{"formula": "the reaction Ti(N(CH3)2)2(NH)* + H* → Ti(N(CH3)2)(NH)* + HN(CH3)2* on N/Ti-terminated TiN(100)", "xc": "harmonic transition-state theory on optB88-vdW//rev-vdW-DF2", "remark": "the same calculation in rev-vdW-DF2 missed its lab check on barriers; the saddle is only one stage's, and another may be higher; DFT didn't follow the whole path", "log₁₀(k1/s⁻¹), forward step, per site with θ = 1 for each adsorbed reactant, T = 200 °C": -4.6, "log₁₀(k1/s⁻¹), forward step, per site with θ = 1 for each adsorbed reactant, T = 300 °C": -1.3, "log₁₀(k1/s⁻¹), forward step, per site with θ = 1 for each adsorbed reactant, T = 400 °C": 1.0, "log10 kb (s⁻¹ per site, unit coverages) at 300 °C": 6.2}
{"formula": "gaseous S3", "case": "name: trisulfur", "xc": "ωB97M-V//ωB97X-D3(BJ)", "vertical IE [eV]": 9.67, "adiabatic electron affinity [eV]": 2.51}